Calculated properties

gas-phase reaction Hf(NMe2)3(NEtMe) → Hf(NMe2)2(NEtMe) + NMe2
functional: ωB97M-V//PBE0-D3(BJ)
remark: not checked against measurements
enthalpy of bond dissociation at 298 K: 399.3 kJ mol⁻¹
ΔG<sub>r</sub> at 298 K and 1 bar: 339 kJ mol⁻¹
ΔG<sub>r</sub> at 500 K and 1 bar: 298 kJ mol⁻¹
ΔG<sub>r</sub> at 700 K and 1 bar: 258 kJ mol⁻¹

gas-phase reaction Al(N(CH3)2)2(CH3) → AlH(N(CH3)2)(CH3) + CH3NCH2
functional: transition-state theory on r2SCAN-D4//PBE0-D3(BJ) with Lindemann falloff
remark: the same calculation in ωB97M-V missed its lab check on main-group rates; the saddle lies below the separated products
base-10 logarithm of the reaction rate constant in s⁻¹ at 300 °C in N<sub>2</sub> at 100 Pa: -1.6

beta-Ga2O3 (space group C2/m), Mn on Ga's site, charge 0, spin 2, on the Ga site with 6 O at a mean 2.00 Å, about C1 symmetry, nucleus: Ga with 6 O at 1.94 to 2.07 Å, 3.06 Å from the atom with the most spin, mean of 2 alike
functional: r2SCAN on HSE06 geometries
remark: the isotropic part lacks core polarization; in a test radical the isotropic part was over 25% off the all-electron value
A<sub>iso</sub>(⁶⁹Ga): 11.7 MHz
Ga-69 dipolar hyperfine constant A<sub>dip</sub> (A∥ = A<sub>iso</sub> + 2A_dip): 0.79 MHz

an O vacancy holding one H in amorphous In-Ga-Zn oxide (In:Ga:Zn = 2:1:1), mean over sites, Fermi level at the conduction band minimum, against ½O2 and ½H2
functional: HSE06 hybrid DFT
remark: a learned potential made the glass; not checked against measurements; some of its traps are shallow in r2SCAN, and may ionise in a larger cell
formation energy of the defect in the -1 charge state: 4.80 eV

InGaZnO<sub>4</sub> (space group P2/m), Sn<sub>In</sub>-V<sub>O</sub> pair, ordered cations, In-site coordination 6 O (2.19 Å mean) and O-site coordination 3 In + 1 Zn (2.12 Å mean), magnetic moment 1 μB at charge +2 and 0 μB at charge +1
functional: HISS + one-dimensional multiphonon theory with HSE06 coupling
remark: one charge is never the lowest (negative U); the pair isn't bound at some charges; such values missed their lab check badly, and real capture can be far faster
σ<sub>p</sub>(T = 300 K) for direct multiphonon capture of a hole at a defect of charge +1: 1.6e-24 cm²

aqueous-phase Ge–H bond breaking induced by OH⁻ in the GeH(SiH<sub>3</sub>)F–H cluster representing SiGe, 1 M etchant, 3 more waters treated explicitly, associative channel
functional: ωB97M-V/SMD//B3LYP-D4
remark: this method missed its lab check
ΔG<sub>RC</sub> relative to isolated reactants (T = 25 °C): 31.3 kJ mol⁻¹
ΔG(INT1, adduct) at 25 °C relative to separated reactants: -9.9 kJ mol⁻¹
relative free energy of the bond-cleaved second intermediate bearing a new group on its center (25 °C, sum of isolated reactants set to zero): 88.8 kJ mol⁻¹
ΔG of the product complex vs. separated reactants (25 °C): -24.8 kJ mol⁻¹

w-Al<sub>0.67</sub>Sc<sub>0.33</sub>N:B with B at 8.33% of cation sites, (0001) film, 0% biaxial strain, Al<sub>28</sub>Sc<sub>16</sub>B<sub>4</sub>N<sub>48</sub> SQS cell, homogeneous polarization switching via the h-BN-like structure
functional: HSE06 on r2SCAN+rVV10 geometries
calculated band gap (at the transition state): 2.61 eV

gaseous InMe2(iPr)⁻, doublet, anion of: isopropyldimethylindium
functional: ωB97X-D3(BJ)
In Hirshfeld charge: 0.11 e
Hirshfeld charge q(CH3) of each methyl ligand: -0.36 e
iPr group charge (Hirshfeld): -0.39 e
Hirshfeld spin density on In: 0.73
Hirshfeld fragment spin population per methyl ligand: 0.08
Hirshfeld spin population on the isopropyl ligand: 0.10